We ran HSE06 hybrid DFT on a nearest-neighbor Au_Si–B_Si pair in Si (silicon) (charge 0, spin 1, about C1 symmetry, nucleus: Au with 1 B at 2.27 Å and 3 Si at 2.47 to 2.49 Å, part of the defect, 2.27 Å from the atom with the most spin) (remark: transition-metal guests' couplings missed their lab check; the ground state is unsure; the orbital term is left out, and may be large) and found that its ¹⁹⁷Au principal hyperfine coupling constant of smallest magnitude is -8.23 MHz, its principal component of the ¹⁹⁷Au HFC tensor with the middle absolute value is 16.6 MHz, its ¹⁹⁷Au principal hyperfine coupling constant of largest magnitude is 20.6 MHz and its core-polarization part of the isotropic ¹⁹⁷Au hyperfine coupling is -2.90 MHz.